DFT results

With a collision-limit estimate on ωB97M(2)//PBE0-D3(BJ) with Lindemann falloff, we obtain for the gas-phase reaction Al(C2H5)2(acac) → Al(C2H5)(acac) + C2H5 (acac: acetylacetonate) (remark: not checked against measurements) a log10 of an upper bound on the rate constant in s⁻¹ at 300 °C, in 100 Pa of N2 of -8.5.
Calculations on the gas-phase reaction SiH3OC(CF3)(CHC(CF3)(O)) → SiH2OC(CF3)(CHC(CF3)(O)) + H with a collision-limit estimate on PBE0-D3(BJ) with Lindemann falloff (remark: not checked against measurements) yield a log10 of an upper bound on the rate constant in s⁻¹ at 300 °C, in 100 Pa of N2 of 1.8.
Calculations on the gas-phase reaction Al(C2H5)2Cp → Al(C2H5)2 + Cp with a collision-limit estimate on CCSD(T)//PBE0-D3(BJ) with Lindemann falloff (remark: not checked against measurements) yield a log10 of an upper bound on the rate constant in s⁻¹ at 300 °C, in 100 Pa of N2 of -10.7.
Calculations on the gas-phase reaction Al(CH3)ClF → AlClF + CH3 with a collision-limit estimate on ωB97M-V//PBE0-D3(BJ) with Lindemann falloff (remark: not checked against measurements) yield a log10 of an upper bound on the rate constant in s⁻¹ at 300 °C, in 100 Pa of N2 of -15.5.
Calculations on the gas-phase reaction Ru(CH2CHCHCH2)(PhEt) → Ru(PhEt) + CH2CHCHCH2 (PhEt: ethylbenzene) with a collision-limit estimate on ωB97M-V//PBE0-D3(BJ) with Lindemann falloff (remark: not checked against measurements; unsure, as CCSD(T) disagrees; the products need a change of spin) yield a log10 of an upper bound on the rate constant in s⁻¹ at 300 °C, in 100 Pa of N2 of -10.0.
With a collision-limit estimate on PBE0-D3(BJ) with Lindemann falloff, we obtain for the gas-phase reaction PtI2 → PtI + I (remark: not checked against measurements; spin-orbit coupling is treated only roughly) a log10 of an upper bound on the rate constant in s⁻¹ at 300 °C, in 100 Pa of N2 of -11.4.
With a collision-limit estimate on ωB97M(2)//PBE0-D3(BJ) with Lindemann falloff, we obtain for the gas-phase reaction CH3CH(CH3)CH3 → CH3C(CH3)CH3 + H (remark: not checked against measurements) a log10 of an upper bound on the rate constant in s⁻¹ at 300 °C, in 100 Pa of N2 of -19.3.
Calculations on the gas-phase reaction CH3CHO → CH3CO + H with a collision-limit estimate on r²SCAN-D4//PBE0-D3(BJ) with Lindemann falloff (remark: not checked against measurements) yield a log10 of an upper bound on the rate constant in s⁻¹ at 300 °C, in 100 Pa of N2 of -16.4.
Calculations on the gas-phase reaction cyclo[CH(CH3)CH2CH2CH2CH2] → cyclo[CH2CH2CH2CH2CH] + CH3 with a collision-limit estimate on ωB97M(2)//PBE0-D3(BJ) with Lindemann falloff (remark: not checked against measurements) yield a log10 of an upper bound on the rate constant in s⁻¹ at 300 °C, in 100 Pa of N2 of -14.3.
Calculations on the gas-phase reaction CHCNH2 → CHCNH + H with a collision-limit estimate on r²SCAN-D4//PBE0-D3(BJ) with Lindemann falloff (remark: not checked against measurements) yield a log10 of an upper bound on the rate constant in s⁻¹ at 300 °C, in 100 Pa of N2 of -14.8.
With a collision-limit estimate on ωB97M(2)//PBE0-D3(BJ) with Lindemann falloff, we obtain for the gas-phase reaction WOF2 → WOF + F (remark: not checked against measurements; the products need a change of spin) a log10 of an upper bound on the rate constant in s⁻¹ at 300 °C, in 100 Pa of N2 of -39.4.
With a collision-limit estimate on r²SCAN-D4//PBE0-D3(BJ) with Lindemann falloff, we obtain for the gas-phase reaction CHCCHCHCHO → CHCHCCH + HCO (remark: not checked against measurements) a log10 of an upper bound on the rate constant in s⁻¹ at 300 °C, in 100 Pa of N2 of -16.7.
With a collision-limit estimate on r²SCAN-D4//PBE0-D3(BJ) with Lindemann falloff, we obtain for the gas-phase reaction Al(C2H5)Cl2 → AlCl2 + C2H5 (remark: not checked against measurements) a log10 of an upper bound on the rate constant in s⁻¹ at 300 °C, in 100 Pa of N2 of -7.8.
Calculations on the gas-phase reaction Co(iPr-amd)2 → Co(iPr-amd) + iPr-amd (iPr-amd: N,N'-diisopropylacetamidinate) with a collision-limit estimate on ωB97M-V//PBE0-D3(BJ) with Lindemann falloff (remark: not checked against measurements) yield a log10 of an upper bound on the rate constant in s⁻¹ at 300 °C, in 100 Pa of N2 of -17.1.
Calculations on the gas-phase reaction Ti(N(CH3)2)3Cp → Ti(N(CH3)2)3 + Cp with a collision-limit estimate on ωB97M(2)//PBE0-D3(BJ) with Lindemann falloff (remark: not checked against measurements) yield a log10 of an upper bound on the rate constant in s⁻¹ at 300 °C, in 100 Pa of N2 of -12.3.
With a collision-limit estimate on PBE0-D3(BJ) with Lindemann falloff, we obtain for the gas-phase reaction SiI3N(C(CH3)(NCH3))(CH3) → SiI2N(C(CH3)(NCH3))(CH3) + I (remark: not checked against measurements) a log10 of an upper bound on the rate constant in s⁻¹ at 300 °C, in 100 Pa of N2 of -6.4.